Computed values

crystal & symmetry & system & expt. & method & remark & formation energy per atom [eV atom⁻¹] \\
\hline
Ge1 Ni1 Ru1 Si1 & P2_1 & - & - & AM05 & doubtful: it includes the strain energy of another functional's geometry & -0.53 \\
Se4 Sn1 Zr1 & C2/m & sheet, 1 layer & - & DFT (r2SCAN) & doubtful: it includes the strain energy of another functional's geometry & -0.92 \\
ordered BiSbS1.5Te0.25Se1.25 & Pm & - & - & r2SCAN+D3(BJ) & - & -0.36 \\
ordered MgS0.5Se0.5 & P3m1 & - & - & DFT (PBE) & - & -1.33 \\
Mn1 Si2 W1 & Amm2 & - & - & DFT (PBE) & doubtful: it includes the strain energy of another functional's geometry & 0.00 \\
Ni1 Pt3 Si4 & Pmc2_1 & - & - & DFT (PBE) & - & -0.63 \\
Cu1 Ru1 & R-3m & - & - & DFT (PBEsol) & - & 0.31 \\
ordered MgGe0.5Si0.5N2 & Pc & - & - & PET-OMAD-S (machine-learned potential) & - & -1.00 \\
ordered Zn0.2Cd0.8S0.8Te0.2 & I-4m2 & - & - & AM05 & - & -0.54 \\
Ni1 Se2 Zn1 & R-3m & - & - & DFT (r2SCAN) & - & -0.31 \\
CoAgAl2 & P4/mmm & - & - & PET-OMat-S (machine-learned potential) & - & -0.33 \\
Ag9 Ga1 Sn2 & P-3m1 & - & - & DFT (LDA) & doubtful: it includes the strain energy of another functional's geometry & 0.03 \\
Ge2 Si1 & Pmn2_1 & - & - & rev-vdW-DF2 & doubtful: it includes the strain energy of another functional's geometry & 0.04 \\
Al1 O6 Sc2 Y1 & R3 & - & - & MACE-MPA-0+D3(BJ) (machine-learned potential) & - & -3.56 \\
SrHfO3 & Pnma & - & formation enthalpy -426.26 kcal/mol (298 K) & r2SCAN+D3(BJ)-ATM & - & -3.70 \\
B6 N1 P5 & Cm & - & - & DFT (r2SCAN) & - & -0.43 \\
As1 Ba1 Fe2 P1 & I4mm & - & - & DFT (PBEsol) & - & -0.74 \\
Cd2SbPS6 & Cm & - & - & PBE+D3(BJ) & - & -0.37 \\
ordered GaSe0.5S0.5 & Pmn2_1 & - & - & DFT (PBE) & - & -0.54 \\
Sb2 Se2 Sn1 Te2 & R3m & - & - & rev-vdW-DF2 & - & -0.25 \\
Hg1 S2 Se1 Zn2 & P3m1 & - & - & DFT (PBE) & - & -0.52 \\
Ag1 Al4 & C2/m & - & - & PET-MAD-S 1.6 (machine-learned potential) & - & 0.00 \\
Ge2SeTe & P21/m & sheet, 1 layer & - & rev-vdW-DF2 & - & -0.09 \\
NaLiMo2O6 & R32 & - & - & DFT (PBEsol) & - & -2.12 \\